InAlO3 [Cm] by HSE06@PBE => computed E_gap 3.61 eV
As₂MoNb [Pmm2] by LDA => computed E_gap 0.00 eV
LuNaS₂ [R3̄m], uniaxial [11̄00] strain of +4.5%, laterally clamped by HSE06@PBE => computed E_gap 3.44 eV
LaNaO₆Ti₂ [P4/mmm], same cell size and shape as NaLaHf₂O₆ by optB88-vdW => computed E_gap 1.57 eV